Calculated properties

MnSnS3 [Pnma, No. 62] by r2SCAN+rVV10 => elastic stiffness constant C11 42.8 GPa, elastic stiffness constant C12 28.5 GPa, elastic stiffness constant C13 23.5 GPa, elastic stiffness constant C22 115 GPa, elastic stiffness constant C23 22.7 GPa, elastic stiffness constant C33 49.0 GPa